Computed values

adsorbate-free rutile TiO₂(110), recoil ejection of O from the surface, outermost O atom with 2 O-Ti bonds to the surface, 8.89 eV recoil along the outward surface normal, 1.15 nm² cell, 0 K, single trajectory / r²SCAN molecular dynamics / surface-normal KE of O (t = 5.4 fs) 6.92 eV / surface-normal KE of O (t = 12.06 fs) 3.75 eV / surface-normal KE of O (t = 21.29 fs) 1.99 eV / surface-normal KE of O (t = 31.62 fs) 1.12 eV / surface-normal KE of O (t = 48.28 fs) 0.61 eV